formula; space group; case; functional; remark; result
an isolated pair of neutral Zr and Nb atoms; -; lowest electronic state found, positive if the Nb end is positive; scalar-relativistic r²SCAN; -; "electric dipole moment at an internuclear distance of 1.3 Å -0.04 D; electric dipole moment at an internuclear distance of 1.4 Å -0.20 D; electric dipole moment at an internuclear distance of 1.5 Å -0.37 D; electric dipole moment at an internuclear distance of 1.6 Å -0.53 D; electric dipole moment at an internuclear distance of 1.8 Å -0.54 D; electric dipole moment at an internuclear distance of 2 Å -0.71 D"
free-standing (-111) slab of monoclinic (P21/c) ZrO2 with 6 cation layers; -; 2-by-1 cell, both faces clean; r²SCAN+rVV10; "not checked against measurements; the k-mesh can miss a band edge"; "IP (average of both sides) 6.85 eV; mean electron affinity of the two faces 2.96 eV; computed electronic band gap (counting any surface states) 3.89 eV"
gas-phase reaction Ga(dmp) → Ga + dmp; -; dmp: 3-dimethylaminopropyl; a collision-limit estimate on r²SCAN-D4//PBE0-D3(BJ); not checked against measurements; "maximum possible log10 k∞ at 200 °C, k∞ in s⁻¹ -12.9; maximum possible log10 k∞ at 300 °C, k∞ in s⁻¹ -7.6; maximum possible log10 k∞ at 400 °C, k∞ in s⁻¹ -3.8"
zinc-blende InAs; F-43m; Al on In's site, neutral, 1e20 defects/cm³; r²SCAN + T-matrix and Boltzmann transport; "this method missed its lab check; the host's gap nearly or wholly closes in this functional"; "mean phonon-defect scattering rate at 0.5 THz (force-constant perturbation only) 0.013 ns⁻¹; mean phonon-defect scattering rate at 1 THz (force-constant perturbation only) 0.46 ns⁻¹; mean phonon-defect scattering rate at 1.5 THz (force-constant perturbation only) 9.3 ns⁻¹; mean phonon-defect scattering rate at 2 THz (force-constant perturbation only) 28 ns⁻¹"
amorphous In-Ga-Zn oxide (In:Ga:Zn = 3:1:1); -; "O atom (bonded to 3 Ga; 2.84 Å from the defect) at an O vacancy (charge +2; the missing O was bonded to 2 In and 2 Zn; nearest metals Zn at 2.2 Å, Zn at 2.7 Å, In at 2.9 Å, Ga at 3.1 Å and Ga at 3.1 Å)"; r2SCAN; "not checked against measurements; a learned potential made the glass; without the cell's charged background, about 0.2 eV higher per unit of positive charge; with the core hole its sign may differ"; "initial-state O 1s binding energy relative to the average for oxygen in the defect-free film 0.82 eV; O 1s BE shift (initial state only, same atom, defective minus pristine) 0.09 eV"
amorphous multicomponent oxide with In, Ga and Zn cations in a mole ratio of 2:1:1; -; Ga atom (bonded to 4 O at 1.87 Å), quenched, defect-free, sample ID 7; LAK on r²SCAN geometries; "such values missed their lab check; a learned potential made the glass"; ⁷¹Ga quadrupolar coupling constant C_Q 14.3 MHz
the aqueous oxidation of the Si-Si bond of Si(OH)3-SiH3 (a cluster model of silicon) by HO2⁻; -; no further explicit waters, etchant at 1 mol/L, multistep oxidation; LC-ωPBE-D3(BJ)/SMD//B3LYP-D4; "this method missed its lab check; the change with temperature is unreliable; with so few waters the separated reactants lie too high, so the etchant seems too reactive"; log10 of the Eyring rate constant per bond (s⁻¹) at 80 °C and 1 M etchant 6.2
InGaZnO4; No. 10; Ir_Ga, Ga and Zn arranged in rows, +3 charge state, total spin 1/2, symmetry close to Cs; r²SCAN on HSE06 geometries; -; "net spin magnetization summed over all Ga sites 0.00 electrons; net spin magnetization summed over all In sites 0.00 electrons; net spin magnetization summed over all Ir sites 0.45 electrons; net spin magnetization summed over all O sites 0.53 electrons; net spin magnetization summed over all Zn sites 0.02 electrons"
α-quartz SiO2; -; H_i-B_Si associate, lowest-energy configuration for each charge state; DD-r²SCAN; "the supercell may bias an open shell's anisotropy; not checked against measurements"; "lowest principal value of the elastic dipole tensor for q = +1, EF = E_VBM (positive = expansive) -4.2 eV; intermediate principal value of the elastic dipole tensor (positive = expansive) for charge state +1, Fermi level at the VBM -3.8 eV; most positive principal value of the elastic dipole tensor for charge state +1, Fermi level pinned at the VBM (positive for an expansive defect) -1.7 eV"
H at an interstitial site near the interface between (001)-oriented silicon and its SiO2 overlayer in model 2; -; 7.3 Å from interface 1 into the Si, q = +1: bonded to 2 Si, q = -1: bonded to 1 Si; TASK; "one site in one model; its depth differs with its charge; the same calculation in HSE06 missed its lab check"; +1/-1 CTL with respect to the VBM of Si 0.65 eV
gaseous GaH3(C2H4)⁻; -; doublet, anion of: (ethylene)trihydridogallium; ωB97X-D3(BJ); -; zero point energy (ZPE) 1.888 eV
hexagonal CdS; -; Co_Cd; HSE06; -; "nearest-neighbour Co–S distance, charge state 0 2.35 Å; displacement of Co from the lattice site in charge state 0 0.02 Å"
BPSG with an atomic ratio B:P:Si = 3:2:14 (modeled as Si28B6P4O75); -; one NH3 molecule, lowest-energy site in one cell, centered 2.18 Å from the nearest atom of the pristine glass, shortest contact N–B 1.67 Å; PBE0-D3(BJ) on r²SCAN+rVV10 geometries; "not checked against measurements; the glass is a bond-switching model"; ΔE_sol (free gas → dissolved state, negative if exothermic) -1.00 eV
the reaction SiF3I* → SiF3* + I* on Ni/Si-terminated NiSi(111); -; -; r²SCAN+rVV10//rev-vdW-DF2; the same calculation in rev-vdW-DF2 missed its lab check; "forward barrier Ea,fwd, referenced to the adsorbed reactant 0.36 eV; TS energy vs. gas-phase reactant -0.08 eV"
hydroxylated (0001) surface of α-Al2O3 with a bridging OH density of 15.3 nm⁻²; -; "C atom (bonded to 3 H and C; one of 3 alike) of intact adsorbed InEt3, at a coverage of 0.73/nm²"; r²SCAN ΔSCF on r²SCAN+rVV10 geometries; its lab check passed, but had no case like this; C 1s XPS binding energy referred to the vacuum level of the surface before adsorption and calibrated to a single measured peak 288.91 eV
the aqueous cleavage of the Si-N bond of SiF3-NHSiH3 (a cluster model of silicon nitride) by NH2O⁻; -; 3 further explicit waters, etchant at 1 mol/L, an alternative to the lowest path found, associative path; LC-ωPBE-D3(BJ)/SMD//B3LYP-D4; "this method missed its lab check; rough, as a constrained structure stands in for a saddle; ωB97M-V's Si-N barriers are far below those from measured etch rates"; activation free energy at 25 °C (largest rise from the reactants or any earlier minimum) 40.5 kJ/mol